DFT results

At the AM05 level, Ti3Cu2O (P4132) shows a DOS near E$_{F}$ (about ±0.4 eV) of 0.952 states/eV per atom. At the optB88-vdW level, a neutral Sb-site vacancy (V$_\text{Sb}$) (site 2 of 2) in Mg$_{2}$NaCsSb$_{2}$ (P4mm, #99) (supercell size: 24 atoms, reference: pure elements) (remark: doubtful: it includes the strain energy of another functional's geometry) shows an E$_{f}$ of 2.89 eV. At the PBE0 level, Mo on a lattice site (Mo$_\text{Ge}$) in α-germanium (on 1 of 54 sublattice sites) (remark: doubtful: the step to a band edge, which was taken from another method's bands, may not hold here) shows a calculated largest gap near E$_{F}$ of 1.609 eV and a calculated E$_{LUMO}$ − E$_{HOMO}$ of 1.609 eV. At the r2SCAN meta-GGA level, a Heusler PbPd$_{2}$Sc(110) slab (7.0 Å thin film) shows a specific surface energy of 1.02 J m-2.